First-principles data

Co2 In9 (P21/c, No. 14) / DFT (r2SCAN) / formation enthalpy: 0.03 eV per atom